First-principles data

With r2SCAN+rVV10, we obtain for the reaction N-H* + YCp3 → N-Y(C5H5)2* + CpH (first ligand exchange) on β-Si3N4(0001) with 6.0 NH2 and 6.0 NH per nm² (1.50 nm² cell) a ΔZPE‡ relative to the adsorbed pre-reaction complex of -0.13 eV, a zero-point energy of the transition state relative to that of the isolated reactants of -0.11 eV, a zero-point energy correction to the adsorption energy before reaction of 0.01 eV and a zero-point vibrational energy (ZPVE) correction to the energy of reaction, from separated reactants to separated products of -0.07 eV. Calculations on the elementary step MoO2Br2* → MoOBr2* + O* on CO-covered Mo(110) with 10.7 preadsorbed CO per nm² (1.12 nm² surface supercell) with rev-vdW-DF2 (remark: this method missed its lab check on clean surfaces' barriers; it may split as it lands; the saddle has no imaginary mode on a rigid slab; further bonds break past the saddle) yield an activation barrier relative to the adsorbed reactant of 0.43 eV. Calculations on a C atom (bonded to H, 2 C and Ru; C-C 1.44 to 1.47 Å, C-Ru 2.24 Å) of intact adsorbed (benzene)(1,3-cyclohexadiene)ruthenium on clean (110) surface of tungsten (at a coverage of 0.88/nm²) with PBEsol ΔSCF on r2SCAN+rVV10 geometries (remark: its lab check passed, but had no case like this; partly dissociated, with a bond stretched by over 18%) yield a C 1s core-level binding energy (CLBE, Fermi-level reference, aligned to one measured peak) of 284.47 eV. Calculations on H2O* → OH* + H* on Ir(111) at a MeCp precoverage of 1.9 nm⁻² (1.61 nm² surface supercell) with harmonic transition-state theory on r2SCAN+rVV10//rev-vdW-DF2 (remark: the same calculation in rev-vdW-DF2 missed its lab check on clean surfaces' barriers; any barrier to entering the layer is left out) yield a log10 of the reactive sticking probability at 300 °C, assuming no blocking by the layer of -3.6. With PBEsol, we obtain for cubic ruthenium monosilicide in Pm-3m (sheared along [001] on (110) with all other stress components relaxed to a constant 2 GPa hydrostatic tension, stress and strain in excess of their hydrostatic values) (remark: past the first instability in r2SCAN) a Cauchy shear stress τ under 14% shear deformation of 12.2 GPa, a Cauchy shear stress τ under 17.5% shear deformation of 14.3 GPa, a Cauchy shear stress τ under 21% shear deformation of 15.6 GPa, a Cauchy shear stress τ under 24.5% shear deformation of 16.2 GPa, a Cauchy shear stress τ under 28% shear deformation of 16.5 GPa and a Cauchy shear stress τ under 31.5% shear deformation of 16.4 GPa. With r2SCAN+rVV10, we obtain for polar orthorhombic (Pca21) HfO2 with Ti on 12.5% of the cation sites ((001) film at +2% biaxial strain, one quasi-random Hf28Ti4O64 cell, uniform polarization reversal with the polar and spacer layers swapping roles) a mean anion displacement relative to the cations of 0.446 Å and an average effective charge carried by an anion during switching of -1.85 e. With r2SCAN, we obtain for Ir-site Ge in tetragonal iridium oxide in P4_2/mnm a net Bader charge of germanium of 2.52 e, a magnetic moment on the Ge atom of 0 μ_B, a V_rel of -3.6 Å³ and a closest Ge-O contact of 1.91 Å. Calculations on Mo migration by the interstitial mechanism in rutile GeO2 in P42/mnm (path: the lowest for long-range travel along one line, charge +2) with r2SCAN (remark: a rival form or path lies close; the supercell may bias an open shell's anisotropy; not checked against measurements) yield a strain derivative of the migration barrier for biaxial strain in the (001) plane (tensile positive) of -80 meV/%, a (∂Em/∂ε)_min over orientations, uniaxial stress along [100], tension positive of -62 meV/% and a max. dE_m/dε over orientations (uniaxial stress ∥ [100], tensile ε > 0) of 19 meV/%. Calculations on the gas-phase protolysis SiH3N(CH3)2 + PH3 → PH2SiH3 + HN(CH3)2 with ωB97M-V//ωB97X-D3(BJ) yield a molar reaction enthalpy ΔrH at T = 298 K of 33.9 kJ mol⁻¹, a ΔrG(100 °C, 1 bar) of 28.8 kJ mol⁻¹, a ΔrG(200 °C, 1 bar) of 27.2 kJ mol⁻¹, a ΔrG(300 °C, 1 bar) of 25.6 kJ mol⁻¹ and a ΔrG(400 °C, 1 bar) of 23.9 kJ mol⁻¹. With r2SCAN, we obtain for an O atom (bonded to 2 In and 1 Ga; 2.91 Å from the defect) at interstitial H (charge -1; as H on metal; nearest metals In at 1.8 Å, In at 2.3 Å, Ga at 2.5 Å, In at 3.2 Å and Ga at 3.5 Å) in amorphous In-Ga oxide (In:Ga = 2:1) (remark: not checked against measurements; a learned potential made the glass; usually not the lowest form at this charge; without the cell's charged background, about 0.2 eV higher per unit of positive charge; with the core hole its sign may differ) an O 1s binding energy shift without final-state effects, relative to the O average in the defect-free film of -0.28 eV and an initial-state contribution to the O 1s binding energy shift, referenced to the same atom with no defect present of -0.02 eV. Calculations on an O atom (bonded to 4 In; 3.98 Å from the defect) at an O vacancy holding one H (charge +1; as H on metal; the missing O was bonded to 4 In; nearest metals In at 2.1 Å, In at 2.1 Å, In at 2.4 Å, In at 2.5 Å and In at 3.5 Å) in In2O3 with an amorphous structure with HSE06 on r2SCAN geometries (remark: such values missed their lab check; a learned potential made the glass) yield a ¹⁷O quadrupolar coupling constant C_Q of -2.25 MHz. Calculations on α-molybdenum monoboride (Fuchs–Sondheimer p = 0, no grain-boundary scattering, averaged over orientations) with PBEsol + a Boltzmann size-effect model (remark: not checked against measurements; its bulk resistivity comes from a calculation that missed its lab check) yield a resistivity at 295 K for a film thickness of 5 nm of 23.4 uOhm cm, a resistivity at 295 K for a film thickness of 10 nm of 18.3 uOhm cm, a resistivity at 295 K for a film thickness of 20 nm of 15.6 uOhm cm and a resistivity at 295 K for a film thickness of 50 nm of 14.1 uOhm cm. Calculations on the gas-phase EI fragmentation pathway ZrCl4(AsH3) + e⁻ → ZrCl3(AsH3) + Cl⁺ + 2e⁻ with CCSD(T)//ωB97X-D3(BJ) (remark: not checked against measurements) yield a thermochemical onset at 0 K of 17.65 eV. With RPBE//rev-vdW-DF2, we obtain for SiH2I2 adsorbed on the CH2CHCH2-precovered Si-terminated CoSi2(111) surface (6.3 CH2CHCH2/nm²) (1.12 nm² surface supercell) (remark: the same calculation in rev-vdW-DF2 missed its lab check on clean surfaces; the surface itself rearranges; the search may have missed a lower arrangement of the layer) an adsorption energy (negative values indicate binding) of 0.35 eV and an adsorption energy penalty vs. the clean surface (positive = weaker binding) of 0.11 eV. With r2SCAN+rVV10, we obtain for a loss peak (mostly the antisymmetric C-H stretch of CH3 bonded to C) in the infrared difference spectrum (after less before, reacting groups only, field normal to the surface, 20 cm-1 line width) of the step O-H* + O-Si(nPr)Cl2* → (O)2Si(nPr)Cl* + HCl (earlier: Si(nPr)Cl3 binds at O-H and loses Cl as HCl) on amorphous SiO2 with 4.1 OH per nm² (1.5 nm² cell) (remark: such values missed their lab check in r2SCAN+rVV10; one small patch, and a learned potential made the glass; the product may have lower forms) a ν̃_harm of 3097 1/cm. Calculations on Al-site Ge paired with a N vacancy defect in aluminum nitride (charge -3, spin 1/2, about Cs symmetry, nucleus: N with 4 Al at 1.88 to 1.92 Å, 3.76 Å from the atom with the most spin, mean of 2 alike) with r2SCAN on HSE06 geometries yield a ¹⁴N nuclear quadrupole coupling constant of 0.12 MHz and a spin density integrated over the atom's Voronoi cell of 0.037 electrons. With binary-encounter-Bethe (BEB) theory on G0W0 levels//ωB97X-D3(BJ), we obtain for gaseous Hhfac (name: hexafluoroacetylacetone (enol)) (remark: not checked against measurements) a total EI cross section (12 eV) of 0.134 Å², a total EI cross section (15 eV) of 0.602 Å², a total EI cross section (20 eV) of 2.76 Å², a total EI cross section (30 eV) of 8.14 Å², a total EI cross section (50 eV) of 14.3 Å² and a total EI cross section (70 eV) of 16.8 Å². Calculations on Gd-doped polar orthorhombic Hf0.75Zr0.25O2 (Pca2₁) with Gd on 12.5% of cation sites and charge-compensating vacancies on 3.12% of O sites (fully relaxed at zero stress, one Hf21Zr7Gd4O62 special quasirandom structure, uniform switching path that exchanges the polar and spacer layers) with HSE06 on r2SCAN+rVV10 geometries (remark: 4f levels left out) yield a computed band gap (at the transition state) of 5.33 eV. With HSE06-D3(BJ)//r2SCAN+rVV10, we obtain for a neutral S atom on Si's site in 2×1-reconstructed clean Si(001) (surface cell area 2.36 nm²) (remark: r2SCAN+rVV10 missed its lab check; includes a rearrangement of the surface; its electronic state is in doubt; the reference's carrier lies at the surface, so it depends on that one's depth) a segregation energy to the 3rd atomic layer from the 9th, between the dimer rows (negative = energetically favored) of -0.26 eV and a layer-9-to-layer-4 segregation energy, beneath-dimer-row position, negative values favour segregation of -1.52 eV. With DD-PBE0 on HSE06 geometries, we obtain for Ta in an interstitial position in gallium arsenide (charge +1, spin 1, about C3v symmetry, nucleus: As with 4 Ga at 2.38 to 2.46 Å, 5.08 Å from the atom with the most spin, mean of 3 alike) an arsenic-75 quadrupolar coupling constant CQ of 42.5 MHz and a spin density integrated over the atom's Voronoi cell of 0.009 electrons. With HSE06-D3(BJ)//r2SCAN+rVV10, we obtain for the reaction Al(OiPr)2* + iPrOH(g) → Al(OiPr)3* + H* (on O) at a top Al atom (originally bonded to 3 O) on bare alpha-Al2O3(0001) (surface unit cell of 1.37 nm²) (remark: not checked against measurements) a ΔE_uptake of the ligand of -3.49 eV. Calculations on nitrogen vacancy near the interface of (1-100)-oriented GaN with Si3N4 (6.3 Å into the GaN from interface 2, at a site bonded to 4 Ga, Fermi level at the VBM of GaN, against N2 molecules) with HISS (remark: one site in one model; not checked against measurements) yield an E_form(q = +1) of 1.12 eV, an E_form(q = 0) of 4.64 eV and an E_form(q = -1) of 8.23 eV. Calculations on O + Al(C2H5)3 → OH + Al(C2H4)(C2H5)2 (abstraction, gas phase) with ωB97X-D3(BJ) yield a Hirshfeld stockholder charge on the first product's aluminum atom of 0.48 e, a r_O–H (new bond in product 2) of 0.98 Å, an O-H Mayer BO (bond formed, product 2) of 0.99 and a Hirshfeld charge of the oxygen atom in the second product of -0.17 e. Calculations on the first transition state in the aqueous oxidation of the Si-Si bond of Si(SiH3)F2-SiH3 (a cluster model of silicon) by H2O2 (4 further explicit waters, etchant at 1 mol/L, multistep oxidation; at this point: Si-O forms and H transfer) with ωB97M-V/SMD//B3LYP-D4 yield a Wiberg bond order between the central Si and the leaving Si of 0.91, an IAO charge on the central Si atom of 1.16 e, a net atomic charge of the leaving Si from IAO population analysis of 0.31 e and a Wiberg index of the developing Si···O bond of 0.37.